First-principles data

LAK with a full core hole on r²SCAN geometries predicts that an O atom (of a hydroxyl; neighbours Zn at 2.01 Å (which has 4 O), Ga at 2.15 Å (5 O), In at 2.30 Å (5 O); H at 0.993 Å; 0.99 Å from the defect) at interstitial H (charge +1; as a hydroxyl; nearest metals Zn at 2.5 Å, Ga at 2.6 Å, Zn at 2.6 Å, In at 2.6 Å and In at 2.8 Å) in a-InGaZnO4 (low density, 4.75 g/cc) (remark: such values missed their lab check; a learned potential made the glass) has an O K-edge absorption onset shift relative to the same atom without the defect of 2.01 eV and a change in oxygen K-edge X-ray absorption centroid energy from that of the same atom without the defect of 0.82 eV.
LAK with a full core hole on r²SCAN geometries predicts that an O atom (of a hydroxyl; neighbours Ga at 1.99 Å (which has 5 O), Ga at 2.01 Å (6 O), In at 2.31 Å (6 O); H at 1.022 Å; 1.02 Å from the defect) at interstitial H (charge +1; as a hydroxyl; nearest metals Ga at 2.4 Å, Ga at 2.4 Å, Ga at 2.4 Å, In at 2.8 Å and In at 2.9 Å) in amorphous In-Ga oxide (In:Ga = 2:1) (remark: such values missed their lab check; a learned potential made the glass) has an O K-edge absorption onset shift relative to the same atom without the defect of 1.56 eV and a change in oxygen K-edge X-ray absorption centroid energy from that of the same atom without the defect of 1.10 eV.